We ran ωB97M-V/SMD//B3LYP-D4 with no outer waters on [V(C<sub>6</sub>H<sub>4</sub>O<sub>2</sub>)(H<sub>2</sub>O)<sub>4</sub>]+ (solvent: water) (octahedral, triplet, ligand bound by 2 phenolic O; ligand, in any protonation state: catecholate) and found that its WBI(V–O), ligand phenolic group is 0.64, its smallest WBI between V and a coordinated water molecule is 0.27 and its V–H₂O Wiberg bond order (highest value) is 0.33.